First-principles data

Compound  Space group  Case  Functional  Remark  Result
ruthenium  P6$_3$/mmc  substitutional Si solute on the Ru site at the (0001) growth fault (I1)  RPBE on r2SCAN geometries  not checked against measurements  ΔE$_{seg}$ (site adjacent to the fault plane, nearest position, negative = segregation favored) -0.190 eV; ΔE$_{seg}$ (most favorable site near the fault, negative = segregation favored) -0.189 eV
rhodium  Fm$\bar{3}$m  Pt substituting for Rh at an intrinsic stacking fault (ISF) on (111)  r²SCAN  not checked against measurements  ΔE$_{seg}$ (site adjacent to the fault plane, nearest position, negative = segregation favored) 0.030 eV; ΔE$_{seg}$ (most favorable site near the fault, negative = segregation favored) 0.007 eV
zinc oxide  P6$_3$mc  substitutional Li solute on the Zn site at the (0001) growth fault (I1), charge -1  HSE06 on r2SCAN geometries  not checked against measurements  dopant segregation energy at the site closest to the fault plane, taken from the side of the polar fault with the lower dopant energy, negative values meaning segregation is favored 0.071 eV; dopant segregation energy at the most favorable site near the fault, taken from the side of the polar fault with the lower dopant energy, negative values meaning segregation is favored -0.006 eV
Si  P63/mmc  interstitial Cu at the I3 (T2) stacking fault on (0001), charge +1  HSE06 on r2SCAN geometries (VASP)  not checked against measurements  minimum segregation energy over sites in or beside the fault (negative for attraction) -0.105 eV
copper  Fm$\bar{3}$m  hydrogen interstitial at a coherent twin boundary (CTB) lying on (111)  PBEsol on r2SCAN geometries  not checked against measurements  segregation energy at the lowest-energy site in the fault (negative = bound) -0.025 eV
gallium antimonide  F$\bar{4}$3m  B substituting for Ga at an intrinsic stacking fault (ISF) on (111), charge 0  r²SCAN  not checked against measurements  ΔE$_{seg}$ (site adjacent to the fault plane, nearest position, negative = segregation favored) 0.032 eV; ΔE$_{seg}$ (most favorable site near the fault, negative = segregation favored) -0.006 eV; change in fault energy per 1% of sites, estimated for a dilute random solid solution -0.3 mJ/m²
aluminum nitride  P6$_3$mc  titanium on an aluminum site at an I2-type (0001) stacking fault, charge +1  r²SCAN  not checked against measurements  dopant segregation energy at the site closest to the fault plane, taken from the side of the polar fault with the lower dopant energy, negative values meaning segregation is favored 0.332 eV; dopant segregation energy at the most favorable site near the fault, taken from the side of the polar fault with the lower dopant energy, negative values meaning segregation is favored 0.012 eV
silicon carbide  P6$_3$mc  Te_Si at the (4,4) quadruple Shockley stacking fault (4SSF) on (0001), 4H polytype, Zhdanov numbers counted towards the Si face, charge 0  r2SCAN (VASP)  not checked against measurements  stacking-fault segregation energy (site closest to the fault plane, bulk h-site reference, negative if favorable) -0.155 eV; segregation energy at the most stable site near the fault (relative to the bulk hexagonal site, negative if bound) -0.307 eV
one indium atom incorporated on the cobalt sublattice of CoSi at 0.1 Å below the Co/Si-terminated (100) face  -  In relaxes off the site  RPBE on rescaled rev-vdW-DF2 geometries  the same calculation in rev-vdW-DF2 missed its lab check on pure metals  E$_{seg}$ (vs. equivalent site 4.3 Å deep, negative when this site is preferred) -3.81 eV
zinc selenide  F$\bar{4}$3m  Cd substituting for Zn at the (111) coherent twin boundary, a rotation twin, charge 0  PBEsol on r2SCAN geometries  not checked against measurements  ΔE$_{seg}$ (site adjacent to the fault plane, nearest position, negative = segregation favored) -0.013 eV
gallium arsenide  F$\bar{4}$3m  zirconium on a gallium site at an antiphase domain boundary lying on (110), after sliding sideways from the ideal structure, charge +1  r2SCAN (VASP)  not checked against measurements  ΔE$_{seg}$ (site adjacent to the fault plane, nearest position, negative = segregation favored) 0.564 eV; ΔE$_{seg}$ (most favorable site near the fault, negative = segregation favored) -0.074 eV
ZnTe  F-43m  N on Te's site at the coherent twin boundary on (111), a rotation twin, charge -1  r²SCAN  not checked against measurements  dopant segregation energy at the site closest to the fault plane, taken from the side of the polar fault with the lower dopant energy, negative values meaning segregation is favored 0.039 eV; dopant segregation energy at the most favorable site near the fault, taken from the side of the polar fault with the lower dopant energy, negative values meaning segregation is favored 0.006 eV
GaP  F-43m  Ge on P's site at the coherent twin boundary on (111), a rotation twin, charge -1  r2SCAN (VASP)  not checked against measurements; uncertain by about 0.005 eV from the potential step across the fault  dopant segregation energy at the site closest to the fault plane, taken from the side of the polar fault with the lower dopant energy, negative values meaning segregation is favored 0.001 eV; dopant segregation energy at the most favorable site near the fault, taken from the side of the polar fault with the lower dopant energy, negative values meaning segregation is favored -0.001 eV
one silicon atom incorporated at the iridium lattice site 0.6 Å below the IrSi (011) surface terminated by silicon  -  axes b < a < c, Si relaxes off the site  BEEF-vdW on rescaled rev-vdW-DF2 geometries  the same calculation in rev-vdW-DF2 missed its lab check on pure metals; metastable, as the impurity lies lower away from the site; reference state: a whole plane shifted sideways, so it may depend on the slab's size  E$_{seg}$ (vs. equivalent site 3.5 Å deep, negative when this site is preferred) -0.53 eV
iridium  Fm$\bar{3}$m  Sb substituting for Ir at the unstable stacking fault for 1/6[11$\bar{2}$] slip on (111)  PBEsol on r2SCAN geometries  not checked against measurements  ΔE$_{seg}$ (site adjacent to the fault plane, nearest position, negative = segregation favored) -0.396 eV
indium phosphide  F$\bar{4}$3m  boron on an indium site at an antiphase domain boundary lying on (110), after sliding sideways from the ideal structure, charge 0  r²SCAN  not checked against measurements; the reference site may not be converged  ΔE$_{seg}$ (site adjacent to the fault plane, nearest position, negative = segregation favored) -0.299 eV